| formula | system | method | remark | core-level Zr 3d5/2 binding energy (from the vacuum level of the adsorbate-free surface, calibrated to one measured line) [eV] |
|---|---|---|---|---|
| ZrO$_2$(001) (monoclinic, hydroxylated, bridging OH at 7.5 nm⁻²) | surface Zr atom (bonded to 6 O, and to N of the adsorbate; 1.0 Å below the adsorbate-free surface's top heavy atom) beside the adsorbed product of the step O-H* + Ta(NtBu)(NEt2)3 → O-Ta(NtBu)(NEt2)2* + HNEt2, 0.93 nm⁻² coverage | r2SCAN ΔSCF on r2SCAN+rVV10 geometries | its lab check passed, but had no case like this; its calibration, in a metal, may not carry over; the product may have lower forms; less sure for a transition metal in a compound | 186.48 |